near-interface Ga dangling bond backed by three As, Al₂O₃ on In₀.₅Ga₀.₅As(110), 1.2 Å into the In0.5Ga0.5As from interface 1, the upper (110) face of In0.5Ga0.5As against Al2O3, total charge 0, reaction: Ga• + H2 → Ga-H + H by HISS + transition-state theory with a kT/h prefactor (remark: one path at one site in one model; the released atom ends up bonded, not free; not checked against measurements) → log10 of the ZPE-corrected forward rate constant in s⁻¹ at 125 °C 3.6, log10 of the ZPE-corrected forward rate constant in s⁻¹ at 400 °C 7.7
near-interface oxygen vacancy in a-La₂O₃/a-SiO₂, 5.9 Å into the amorphous SiO2 from interface 1, total charge +1, reaction: Si-H-Si → Si-Si + H on a nearby anion by HISS + transition-state theory with a kT/h prefactor (remark: one path at one site in one model; not checked against measurements) → log10 of the ZPE-corrected forward rate constant in s⁻¹ at 125 °C -18.8, log10 of the ZPE-corrected forward rate constant in s⁻¹ at 400 °C -5.6
a Si dangling bond (backed by three Si) near the interface of HfSiO4 on Si(001), 0.6 Å into the Si from interface 1, the upper (001) face of Si against HfSiO4, total charge 0, reaction: Si-H → H in one of that atom's back bonds by HSE06 + transition-state theory with a kT/h prefactor (remark: one path at one site in one model; this method missed its lab check) → log10 of the ZPE-corrected forward rate constant in s⁻¹ at 125 °C -8.9, log10 of the ZPE-corrected forward rate constant in s⁻¹ at 400 °C 0.2
near-interface oxygen vacancy in a-Hf₀.₅Zr₀.₅O₂/a-SiO₂, 5.4 Å into the amorphous SiO2 from interface 1, total charge 0, reaction: Si-Si + H2 → Si-H + H-Si by HISS + transition-state theory with a kT/h prefactor (remark: one path at one site in one model; not checked against measurements) → log10 of the ZPE-corrected forward rate constant in s⁻¹ at 125 °C -32.7, log10 of the ZPE-corrected forward rate constant in s⁻¹ at 400 °C -13.8
an O vacancy near the interface of SiO2 on Ge(001), 0.5 Å into the amorphous SiO2 from interface 1, total charge 0, reaction: Si-Ge + H2O → Si-OH + H-Ge by RPBE + transition-state theory with a kT/h prefactor (remark: one path at one site in one model; may include a change elsewhere in the stack; more than one step, with one saddle converged; not checked against measurements) → log10 of the ZPE-corrected forward rate constant in s⁻¹ at 125 °C -4.4, log10 of the ZPE-corrected forward rate constant in s⁻¹ at 400 °C 2.9, log10(k_rev/s⁻¹) with zero-point energy correction at 125 °C -1.7, log10(k_rev/s⁻¹) with zero-point energy correction at 400 °C 4.5
germanium dangling bond with two Si back-bonds and one Ge back-bond near the SiO₂/Si₀.₂₅Ge₀.₇₅(001) interface, Si₀.₂₅Ge₀.₇₅ relaxed, 0.9 Å into the Si0.25Ge0.75 from interface 1, total charge 0, reaction: Ge• + H2O → Ge-OH + H by r2SCAN + transition-state theory with a kT/h prefactor (remark: one path at one site in one model; the released atom ends up bonded, not free; not checked against measurements) → log10 of the ZPE-corrected forward rate constant in s⁻¹ at 125 °C 3.2, log10 of the ZPE-corrected forward rate constant in s⁻¹ at 400 °C 7.4
a Si dangling bond (backed by one Ge, one O and one Si) near the interface of HfO2/SiO2 on Si0.5Ge0.5(001) strained to Si, 0.7 Å into the Si0.5Ge0.5 from interface 1, the upper (001) face of Si0.5Ge0.5 against SiO2, total charge 0, reaction: among the atoms of Si• + H2S, a step that breaks Ge-Si, Hf-S and S-H and forms Si-H and Si-S by LC-ωPBE + transition-state theory with a kT/h prefactor (remark: one path at one site in one model; a more direct path may be much lower; not checked against measurements) → log10 of the ZPE-corrected forward rate constant in s⁻¹ at 125 °C -11.6, log10 of the ZPE-corrected forward rate constant in s⁻¹ at 400 °C -1.4, log10(k_rev/s⁻¹) with zero-point energy correction at 125 °C -7.3, log10(k_rev/s⁻¹) with zero-point energy correction at 400 °C 1.2
C dangling bond bonded to three Si atoms near the interface between nitrided SiO₂ and the polar faces of 4H-SiC, 0.9 Å into the 4H-SiC from interface 2, the C face, (000-1), of 4H-SiC against nitrided SiO2, total charge 0, reaction: C-H + H′2 → C-H′ + HH′ by RPBE + transition-state theory with a kT/h prefactor (remark: one path at one site in one model; the same calculation in HSE06 missed its lab check) → log10 of the ZPE-corrected forward rate constant in s⁻¹ at 125 °C -14.7, log10 of the ZPE-corrected forward rate constant in s⁻¹ at 400 °C -3.2, log10(k_rev/s⁻¹) with zero-point energy correction at 125 °C -14.7, log10(k_rev/s⁻¹) with zero-point energy correction at 400 °C -3.2
near-interface Al-O bond in amorphous Al₂O₃/SnO(001), 1.5 Å into the amorphous Al2O3 from interface 1, total charge 0, reaction: Al-O + H2 → Al-H + H-O by HISS + transition-state theory with a kT/h prefactor (remark: one path at one site in one model; not checked against measurements) → log10 of the ZPE-corrected forward rate constant in s⁻¹ at 125 °C 7.0, log10 of the ZPE-corrected forward rate constant in s⁻¹ at 400 °C 9.6, log10(k_rev/s⁻¹) with zero-point energy correction at 125 °C 5.8, log10(k_rev/s⁻¹) with zero-point energy correction at 400 °C 9.0
a regular Si-N bond near the interface of Si3N4 on Si(001), 1.7 Å into the amorphous Si3N4 from interface 2, total charge 0, reaction: among the atoms of Si-N + H2, a step that breaks H-H and forms Si-H and N-H by HISS + transition-state theory with a kT/h prefactor (remark: one path at one site in one model; a more direct path may be much lower; not checked against measurements) → log10 of the ZPE-corrected forward rate constant in s⁻¹ at 125 °C -20.2, log10 of the ZPE-corrected forward rate constant in s⁻¹ at 400 °C -6.4, log10(k_rev/s⁻¹) with zero-point energy correction at 125 °C -0.7, log10(k_rev/s⁻¹) with zero-point energy correction at 400 °C 5.1
O vacancy near the amorphous SiO₂/β-Ga₂O₃(2̄01) interface, 1.7 Å into the β-Ga2O3 from interface 1, total charge +1, reaction: H in the O vacancy → the vacancy + H on a nearby anion by HISS + transition-state theory with a kT/h prefactor (remark: one path at one site in one model; an end point may not be fully relaxed; not checked against measurements) → log10 of the ZPE-corrected forward rate constant in s⁻¹ at 125 °C -8.7, log10 of the ZPE-corrected forward rate constant in s⁻¹ at 400 °C 0.4, log10(k_rev/s⁻¹) with zero-point energy correction at 125 °C -6.0, log10(k_rev/s⁻¹) with zero-point energy correction at 400 °C 1.9
near-interface Ge dangling bond with three Ge back-bonds at GeO₂/Ge(001), 0.9 Å into the Ge from interface 1, total charge 0, reaction: Ge• + HCl → Ge-Cl + H by HISS + transition-state theory with a kT/h prefactor (remark: one path at one site in one model; an end point may not be fully relaxed; may include a change elsewhere in the stack; not checked against measurements) → log10 of the ZPE-corrected forward rate constant in s⁻¹ at 125 °C -4.2, log10 of the ZPE-corrected forward rate constant in s⁻¹ at 400 °C 3.0, log10(k_rev/s⁻¹) with zero-point energy correction at 125 °C 8.0, log10(k_rev/s⁻¹) with zero-point energy correction at 400 °C 10.3
near-interface Si dangling bond with three Si back-bonds at HfO₂/Si(001), 0.7 Å into the Si from interface 2, the lower (001) face of Si against HfO2, total charge 0, reaction: Si-H + HF → Si-F + H2 by r2SCAN + transition-state theory with a kT/h prefactor (remark: one path at one site in one model; not checked against measurements) → log10 of the ZPE-corrected forward rate constant in s⁻¹ at 125 °C -5.4, log10 of the ZPE-corrected forward rate constant in s⁻¹ at 400 °C 2.3, log10(k_rev/s⁻¹) with zero-point energy correction at 125 °C -16.8, log10(k_rev/s⁻¹) with zero-point energy correction at 400 °C -4.4
C_3≡C• dangling bond near the interface of SiO₂ on diamond(111), 0.7 Å into the diamond from interface 2, total charge 0, reaction: C• + H2 → C-H + H by HSE06 + transition-state theory with a kT/h prefactor (remark: one path at one site in one model; not checked against measurements) → log10 of the ZPE-corrected forward rate constant in s⁻¹ at 125 °C 7.7, log10 of the ZPE-corrected forward rate constant in s⁻¹ at 400 °C 10.1, log10(k_rev/s⁻¹) with zero-point energy correction at 125 °C 7.1, log10(k_rev/s⁻¹) with zero-point energy correction at 400 °C 9.7
regular O atom near the interface of SiO2 on Si0.5Ge0.5(001) strained to Si, 0.1 Å into the Si0.5Ge0.5 from interface 2, total charge +1, reaction: H in a bond of the channel → H on the interface's O by HISS + transition-state theory with a kT/h prefactor (remark: one path at one site in one model; more than one step, with one saddle converged; not checked against measurements) → log10 of the ZPE-corrected forward rate constant in s⁻¹ at 125 °C -8.4, log10 of the ZPE-corrected forward rate constant in s⁻¹ at 400 °C 0.6, log10(k_rev/s⁻¹) with zero-point energy correction at 125 °C -6.7, log10(k_rev/s⁻¹) with zero-point energy correction at 400 °C 1.5
near-interface oxygen vacancy in a-HfO₂/a-SiO₂, 1.3 Å into the amorphous HfO2 from interface 2, total charge 0, reaction: the O vacancy + H2 → 2 H on its cations by HISS + transition-state theory with a kT/h prefactor (remark: one path at one site in one model; not checked against measurements) → log10 of the ZPE-corrected forward rate constant in s⁻¹ at 125 °C 10.9, log10 of the ZPE-corrected forward rate constant in s⁻¹ at 400 °C 11.9, log10(k_rev/s⁻¹) with zero-point energy correction at 125 °C -19.7, log10(k_rev/s⁻¹) with zero-point energy correction at 400 °C -6.2
a regular O atom near the interface of SiO2 on Si(110), 0.6 Å into the amorphous SiO2 from interface 2, total charge +1, reaction: H in a bond of the channel → H on the interface's O by r2SCAN + transition-state theory with a kT/h prefactor (remark: one path at one site in one model; may include a change elsewhere in the stack; not checked against measurements) → log10 of the ZPE-corrected forward rate constant in s⁻¹ at 125 °C -3.3, log10 of the ZPE-corrected forward rate constant in s⁻¹ at 400 °C 3.6, log10(k_rev/s⁻¹) with zero-point energy correction at 125 °C 0.8, log10(k_rev/s⁻¹) with zero-point energy correction at 400 °C 6.0
a regular Al-O bond near the interface of Al2O3 on 4H-SiC(0001), 1.3 Å into the amorphous Al2O3 from interface 1, the Si face, (0001), of 4H-SiC against Al2O3, total charge 0, reaction: among the atoms of Al-O + HF, a step that breaks O-H and forms O-H by HSE06 + transition-state theory with a kT/h prefactor (remark: one path at one site in one model; a more direct path may be much lower; not checked against measurements) → log10 of the ZPE-corrected forward rate constant in s⁻¹ at 125 °C 0.2, log10 of the ZPE-corrected forward rate constant in s⁻¹ at 400 °C 5.6, log10(k_rev/s⁻¹) with zero-point energy correction at 125 °C 5.2, log10(k_rev/s⁻¹) with zero-point energy correction at 400 °C 8.6
normal As-As bond close to the interface between Al₂O₃ and the As-terminated GaAs(001) surface, 1.5 Å into the GaAs from interface 2, the lower As-terminated (001) face of GaAs against Al2O3, total charge 0, reaction: among the atoms of As-As + H2, a step that breaks As-As, As-H, As-H, O-Al and Al-H and forms As-H, As-H and As-H by RPBE + transition-state theory with a kT/h prefactor (remark: one path at one site in one model; a more direct path may be much lower; more than one step, with one saddle converged; r2SCAN's zero-point terms may not suit the hybrids; not checked against measurements) → log10 of the ZPE-corrected forward rate constant in s⁻¹ at 125 °C 2.7, log10 of the ZPE-corrected forward rate constant in s⁻¹ at 400 °C 7.1, log10(k_rev/s⁻¹) with zero-point energy correction at 125 °C -0.5, log10(k_rev/s⁻¹) with zero-point energy correction at 400 °C 5.2
Si dangling bond backed by two Si and one Ge near the interface of the HfO₂/SiO₂ stack on Si₀.₇₅Ge₀.₂₅(001) strained to Si, 0.4 Å into the Si0.75Ge0.25 from interface 1, the upper (001) face of Si0.75Ge0.25 against SiO2, total charge 0, reaction: Si-H + HF → Si-F + H2 by HISS + transition-state theory with a kT/h prefactor (remark: one path at one site in one model; the molecule starts bonded to another atom; not checked against measurements) → log10 of the ZPE-corrected forward rate constant in s⁻¹ at 125 °C -17.1, log10 of the ZPE-corrected forward rate constant in s⁻¹ at 400 °C -4.6
SiO₂ on Si₀.₇₅Ge₀.₂₅(110) pseudomorphic to Si, Si dangling bond (backed by three Si, a centre of the Pb family) near the interface, 0.9 Å into the Si0.75Ge0.25 from interface 1, total charge 0, reaction: Si-H + H2O → Si-OH + H2 by HISS + transition-state theory with a kT/h prefactor (remark: one path at one site in one model; not checked against measurements) → log10 of the ZPE-corrected forward rate constant in s⁻¹ at 125 °C -6.6, log10 of the ZPE-corrected forward rate constant in s⁻¹ at 400 °C 1.6, log10(k_rev/s⁻¹) with zero-point energy correction at 125 °C -13.0, log10(k_rev/s⁻¹) with zero-point energy correction at 400 °C -2.2